First-principles data

According to PET-MAD-S 1.6 (machine-learned potential), a sheet of tungsten(IV) selenide has a lowest zone-center optical phonon frequency (negative if imaginary) of 158.7 cm^-1.